DFT results

crystal & symmetry & functional & average DOS within approximately ±0.4 eV of the Fermi level [states/eV per atom] \\
\hline
Hf$_{3}$SnSe$_{5}$Te$_{3}$ & P3m1 & HISS+SOC & 0.123 \\
CdMgSn & P4/nmm & TASK & 0.329 \\